Simulation summary

| Compound | System | Theory | Remark | CBM depth below vacuum [eV] |
|---|---|---|---|---|
| GeSb2S4 | sheet | rev-vdW-DF2 | doubtful | 6.10 |